At the r2SCAN on r2SCAN+rVV10 geometries level, a free-standing (111) film of 3 cation layers cut from non-polar orthorhombic (Pbcn) ZrO2 (indexed on a 5.0 × 5.6 × 5.2 Å cell, bare) (remark: not checked against measurements; the Pbcn crystal isn't quite a minimum; it may have no barrier to the lower form; only metastable) shows a surface energy γ (mean of both faces) of 1.5 J/m^2, a ΔE vs. bulk monoclinic (P21/c) of 854.8 meV per cation and an absolute vacuum-level difference between the two surfaces of 0.46 eV.
According to r2SCAN on r2SCAN+rVV10 geometries, C2/m β-Ga2O3 as a free-standing (001) film of 6 cation layers (ε∥ = -2% (biaxial), both faces clean, (hkl) in the 12.2 × 3.0 × 5.8 Å setting) (remark: not checked against measurements) has a surface energy γ (mean of both faces, relative to the equally strained crystal) of 1.6 J/m^2 and an energy relative to the bulk β (C2/m) phase without strain of 326.8 meV per cation.
According to PBEsol on r2SCAN+rVV10 geometries, a t-Hf0.5Zr0.5O2 (112) slab in vacuum (P42/nmc, 7 cation layers) (bare slab with cations ordered in alternating Hf and Zr planes, Miller indices for a 3.6 × 3.6 × 5.2 Å cell) (remark: not checked against measurements; it may have no barrier to the lower form; only metastable) has a surface energy γ (mean of both faces) of 1.6 J/m^2 and an absolute vacuum-level difference between the two surfaces of 0.12 eV.
At the PBEsol on r2SCAN+rVV10 geometries level, a free-standing (11-20) film of 6 cation layers cut from α (corundum, R-3c) Al2O3 (indexed on a 4.8 × 4.8 × 13.0 Å cell, with 1 × (O replaced by 2 Cl) on each face per 36 Å² cell) (remark: not checked against measurements) shows a surface energy γ (mean of both faces, relative to the crystal and free HCl and H2O at 0 K) of 1.5 J/m^2, an energy relative to the bulk α (corundum, R-3c) phase and free HCl and H2O at 0 K of 280.7 meV per cation, an oxygen-to-chlorine substitution energy of the bare film per O replaced by 2 Cl (reactant HCl, byproduct H2O, negative if favorable) of -1.414 eV and an absolute vacuum-level difference between the two surfaces of 0.00 eV.
According to one-shot HSE06 on r2SCAN+rVV10 orbitals and geometries, a free-standing α-PbO2-type (Pbcn) GeO2(001) slab with 8 cation layers (pristine surface, indexed using lattice parameters 4.3, 5.3 and 4.8 Å) (remark: not checked against measurements) has a surface energy γ (mean of both faces) of 1.2 J/m^2 and a relative energy E_rel (bulk P42/mnm rutile = 0) of 331.6 meV per cation.
According to PBEsol on r2SCAN+rVV10 geometries, a free-standing (010) film of 6 cation layers cut from non-polar orthorhombic (Pbcn) HfO2 (indexed on a 4.9 × 5.7 × 5.2 Å cell, with 1 H2O taken up on each face per 25 Å² cell) (remark: the same calculation in r2SCAN+rVV10 missed its lab check; it may have no barrier to the lower form; only metastable) has a surface energy γ (mean of both faces, relative to the crystal and free H2O at 0 K) of 0.5 J/m^2 and a reaction energy per H2O taken up by the bare film (negative if exothermic) of -1.421 eV.
In experiments on Ni (Fm-3m), the mean surface energy is 2.28 J/m² (solid-vapor surface). According to RPBE on rescaled PBEsol geometries, the (111) face of nickel (Fm-3m) (reconstruction not included) (remark: not checked against measurements) has a surface energy γ of 1.7 J/m^2.